First-principles data

- Cu₂O in No. 224, Na atom occupying a Cu lattice site, charge 0: r²SCAN (remark: such values missed their lab check, which had only other elements) initial-state Cu 2p core-level binding energy shift relative to the pristine crystal, averaged over 2 atoms at 3.1 Å from the defect center (lower value of 2 inequivalent site types at that distance) -0.02 eV, copper 2p initial-state chemical shift in binding energy, referenced to the perfect lattice and averaged over the 6 atoms in the higher-valued of 2 distinct sets lying 3.1 Å from the centre of the defect 0.08 eV, ΔE_B(Cu 2p) relative to the perfect crystal (initial state, mean of 4 atoms 3.2 Å from the defect centre) -0.01 eV
- Si0.5Ge0.5(100)-(2×1), with one Cl on each dimer atom, etch step (*Ge)(*GeCl)(*Si)SiCl + HCl(g) → (*Ge)(*GeCl)SiCl2 + *SiH (HCl breaking the Si-Si back bond), 1.22 nm² cell: rev-vdW-DF2//r2SCAN+rVV10 (remark: r2SCAN+rVV10 missed its lab check on barriers; one random arrangement of the alloy) intrinsic activation energy (relative to the adsorbed reactant) 1.53 eV, E_TS relative to the separated reactants 1.39 eV, barrier height for the reverse reaction 1.45 eV, effective barrier, defined as the largest rise from any state to a later state 1.53 eV
- dissociative electron ionisation of an isolated Ge(O)H molecule giving neutral GeO, H⁺ and 2 outgoing electrons: B2GP-PLYP-D3(BJ)//ωB97X-D3(BJ) (remark: not checked against measurements) 0 K thermochemical limit for the reaction 13.98 eV
- gaseous SnMeF3, name: trifluoro(methyl)tin: ωB97M-V without VV10//ωB97X-D3(BJ) molecular dipole moment 4.64 D
- tetragonal (P42/nmc) phase of ZrO₂ doped with Zn on 3.12% of cation sites, with 1.56% of the O sites vacant for charge compensation, clamped to the polar phase's (111) plane at -2% biaxial strain, in its own lowest orientation, one quasi-random Zr31ZnO63 cell: r2SCAN+rVV10 volume per cation 33.34 Å^3, average biaxial film stress σ_f (compressive negative) -2.7 GPa
- IrAl in Pm-3m, free-standing 1.53 nm diameter [110] nanowire, 58 atoms per repeat, as Al29Ir29, 300 K, current along the wire: RPBE on rescaled r2SCAN geometries (remark: not checked against measurements; functionals differ widely on its moments; its moments gain little, and may vanish with more k-points; the k-mesh may miscount a channel) ballistic conductance at E − E_F = -0.2 eV 8.81 G₀, ballistic conductance at E − E_F = -0.1 eV 11.9 G₀, ballistic conductance at E − E_F = +0.1 eV 8.92 G₀, ballistic conductance at E − E_F = +0.2 eV 6.18 G₀
- Ge, defect pair of an interstitial H atom and a substitutional C dopant, net spin 1 μB at charge 0 and 0 μB at charge -1, in a metastable form at charge 0: r²SCAN (remark: it has rearranged away from the named sites; one charge would lose its carrier to a band; depends on the cell's size; such values missed their lab check) effective mode energy in charge state 0, one-dimensional 0/-1 configuration coordinate 11 meV, E(q = -1, R_eq of q = 0) − E(q = -1, R_eq of q = -1) 0.24 eV, Huang-Rhys parameter for charge state -1, from the relaxed geometry of charge state 0 16, effective mode energy in charge state -1, one-dimensional 0/-1 configuration coordinate 15 meV, emission FWHM at 0 K for electron capture in charge state 0 0.15 eV
- wurtzite ZnO in P63mc, Rh on Zn's site, net spin 2 μB at charge +1 and 3 μB at charge 0: HSE (remark: a lower electronic state was found; one vibration describes it poorly; from an extrapolated curve; such values missed their lab check) Huang-Rhys parameter for charge state 0, from the relaxed geometry of charge state +1 53
- (101) surface of α-cristobalite SiO₂ with 4.9 single Si-OH groups per nm², reaction OH* + aniline → NHPh* + H2O, 1.63 nm² cell: ωB97M-V//r2SCAN+rVV10 (remark: r2SCAN+rVV10 missed its lab check on barriers) E_a from the adsorbed state 1.80 eV, apparent activation energy relative to the separated reactants 0.95 eV
- one substitutional tantalum atom on the molybdenum sublattice 0.1 Å beneath the Mo/Si-terminated (110) facet of tetragonal-phase MoSi₂: RPBE on rescaled rev-vdW-DF2 geometries (remark: the same calculation in rev-vdW-DF2 missed its lab check on pure metals) E_f(Ta_Mo) with respect to solid Ta and Mo 0.34 eV, segregation energy E_seg with respect to the same type of site at a depth of 4.6 Å (negative if this site is favoured) -0.11 eV
- decomposition of adsorbed Co(CH₂CCH₂)(CO)₃ to adsorbed Co(CH₂CCH₂)(CO)₂ and adsorbed CO on the Co(0001) surface: r2SCAN+rVV10//rev-vdW-DF2 (remark: the same calculation in rev-vdW-DF2 missed its lab check; its magnetic state may differ from rev-vdW-DF2's) E_TS − E_IS, with the adsorbed reactant as initial state 0.27 eV
- Mg + Mg system (two neutral atoms in free space), lowest electronic state found: scalar-relativistic r2SCAN energy of the next electron configuration found above the lowest at 1.2 Å separation 0.09 eV, energy of the next electron configuration found above the lowest at 1.3 Å separation 0.02 eV, energy of the next electron configuration found above the lowest at 1.4 Å separation 0.07 eV, energy of the next electron configuration found above the lowest at 1.5 Å separation 0.19 eV, energy of the next electron configuration found above the lowest at 1.6 Å separation 0.34 eV, energy of the next electron configuration found above the lowest at 1.8 Å separation 0.59 eV
- bare Ge(100), with buckled dimers (p(2×2)) versus amorphous SiO2 with 4.1 OH per nm², initial uptake of SiCl4 with no inhibitor, precursor at 10 Pa: transition-state theory on HSE06-D3(BJ)//r2SCAN+rVV10 (no better than guessing on published processes) (remark: r2SCAN+rVV10 missed its lab check on sticking probabilities; first steps on ideal surfaces, not a film's selectivity; one patch of a glass that a learned potential made; the reference surface relaxed to a lower form; the slab has a lower form; this approach missed its lab check on selectivity; uptake on bare Ge may be too low) log10 R_uptake(bare Ge) − log10 R_uptake(SiO₂) at 400 °C 6.1
- gaseous ZrMe, name: methylzirconium: PBE0-D3(BJ)//ωB97X-D3(BJ) (remark: a ground state's spin is unsure) ΔE_elec (quartet − doublet) -0.13 eV
- oxygen-deficient ferroelectric o-phase HfO₂ (Pca2_1), uncompensated, O-site vacancy fraction 3.12%, (111) film at -2% biaxial strain, Hf32O62 cell, single domain, axis 1 the long one and 3 along the polarization as counted from fluorite: r2SCAN+rVV10 (remark: not checked against measurements) e33 piezoelectric coefficient -2.08 C/m², e31 piezoelectric coefficient -1.12 C/m², e32 piezoelectric coefficient -1.52 C/m², e15 piezoelectric coefficient -0.09 C/m², e24 piezoelectric coefficient 0.70 C/m²
- monoclinic Ga₂O₃, C atom occupying an O lattice site, in its lowest form at each charge: r²SCAN (remark: not checked against measurements) relaxation volume ΔV_rel of the +4 charge state, Fermi energy at the valence band edge 9.5 Å^3, relaxation volume for q = +4, E_F at the CBM 38.4 Å^3, change in formation energy per unit tensile biaxial strain in the (001) plane for charge state +4 with the Fermi level at the valence band maximum -125 meV/%, strain coefficient of the formation energy for uniaxial stress along [100], tension positive, charge state q = +4, E_F = VBM -43 meV/%